Calculated properties

B on C's site next to interstitial H in 4H-SiC (space group P63mc) (4H polytype, charge -1, spin 1/2, on the quasi-cubic site of C, about Cs symmetry, nucleus: Si with 3 C at 1.89 to 1.91 Å and 1 B at 1.93 Å, 2.9 Å from the atom with the most spin, mean of 2 alike) was studied in DD-PBE0 on HSE06 geometries (remark: this charge is never the stable one), where its net spin within the atom's Voronoi cell equals 0.048 electrons.